We ran r2SCAN+U on K2Na2NbW3O12 in Pmm2, No. 25 and found that its density of states at the Fermi energy is 0.070 per eV per atom.
We ran r²SCAN on RuRh2Ga4 in I4/mmm, No. 139 and found that its 4d-projected local density of states at the Fermi level per eV per ruthenium atom is 0.48, its 4d-projected local density of states at the Fermi level per eV per rhodium atom is 0.84, its 4s-projected local density of states at the Fermi level per eV per gallium atom is 0.048 and its 4p-projected local density of states at the Fermi level per eV per gallium atom is 0.26.
We ran r2SCAN shifted to the HSE06 gap on BiTeO4 in C2, No. 5 and found that its long-wavelength index of refraction is 2.25, its optical permittivity ε_opt is 5.05, its refractive index at 589 nm is 2.33, its optical anisotropy Δn in the long-wavelength limit is 0.099, its birefringence at 589 nm is 0.120 and its Abbe number is 21.
When CuNiS2 in Pmn21, No. 31 is calculated with r²SCAN, the interband imaginary permittivity ε″ at 0.5 eV is 28, the interband imaginary permittivity ε″ at 0.75 eV is 29, the interband imaginary permittivity ε″ at 1 eV is 28, the interband imaginary permittivity ε″ at 1.25 eV is 31, the interband imaginary permittivity ε″ at 1.5 eV is 28 and the interband imaginary permittivity ε″ at 2 eV is 16.
We ran r2SCAN+U+rVV10 on C10H18MnN4O10 in C2/m (remark: elastically unstable) and found that its 44 component of the elastic stiffness tensor in Voigt notation is 3.1 GPa, its 55 component of the elastic stiffness tensor in Voigt notation is 18.4 GPa, its 66 component of the elastic stiffness tensor in Voigt notation is -0.5 GPa, its 15 component of the elastic stiffness tensor in Voigt notation is -28.1 GPa, its 25 component of the elastic stiffness tensor in Voigt notation is -4.1 GPa and its 35 component of the elastic stiffness tensor in Voigt notation is -4.4 GPa.
When Ti4GeC2Se in P-6m2, No. 187 is calculated with r²SCAN, the incompressibility is 166 GPa.
When Cs2Gd2TeS3 in P3m1, No. 156 is calculated with r2SCAN+rVV10, the conduction-band effective mass is 0.59 m0.
We ran r²SCAN on PdAg2Au9 in P4/mmm, No. 123 and found that its average volume per atom is 17.2 A^3/atom.
We ran r2SCAN+U on Ni5CrO4(BO3)2 in Pmc21, No. 26 and found that its EFG tensor eigenvalue Vzz for Cr is 3.98 ×10²¹ V/m², its Cr-site field-gradient asymmetry parameter is 0.51, its magnitude of the Cr quadrupole coupling constant is 14.4 MHz and its highest NQR transition frequency for Cr is 7.53 MHz.
We ran r²SCAN on Y2Ir2Zn15 in R-3m, No. 166 and found that its mean Bader atomic volume of yttrium is 16.1 Å^3, its mean Bader atomic volume of iridium is 20.7 Å^3 and its mean Bader atomic volume of zinc is 14.6 Å^3.
We ran r²SCAN on CaCu2F9 in P321, No. 150 and found that its energy above hull (E_hull) is 77 meV atom⁻¹, its cohesive energy (E_coh) is 3.58 eV per atom and its D_calc is 3.74 g/cm3.
We ran r²SCAN on Y3Cu2 in Cmmm and found that its shear modulus G is 20.9 GPa, its tensile modulus is 56.0 GPa, its Poisson's ratio is 0.34, its D_calc is 5.41 g/cm3, its bulk modulus (K) is 58.8 GPa and its universal elastic anisotropy index is 0.81.
When KPuMo2O8 in P-3m1 is calculated with r2SCAN+U, the on-site magnetic moment m_Pu is 4.37 μB.
When Sr4AlSn8 in Pmm2 is calculated with r²SCAN, the plasma energy is 3.90 eV, the RMS Fermi velocity is 6.06 ×10⁵ m/s, the ρ·λ is 21.5 ×10⁻¹⁶ Ω m², the minimum plasma energy ħω_p is 1.27 eV, the Drude plasma energy (maximum over directions) is 4.76 eV and the figure of merit ρλ along the optimal transport axis is 14.7 ×10⁻¹⁶ Ω m².
When BiCuOS in P4/nmm, No. 129 is calculated with r²SCAN, the effective mass of conduction electrons within the a–b plane is 0.26 m0 and the electron effective mass along [001] is 1.2 m0.
When RhIrPt2 in P4/nmm is calculated with r²SCAN, the bare intraband plasma frequency ħω_p is 6.86 eV, the unscreened plasma energy (minimum over polarisation directions) is 5.70 eV, the −Re(ε)/Im(ε) at a wavelength of 633 nm is 0.97, the solar-weighted absorptance of an optically thick sample is 18 %, the light transmittance τv of a 10 nm layer is 12 % and the spectral width of the hyperbolic regime is 0.00 eV.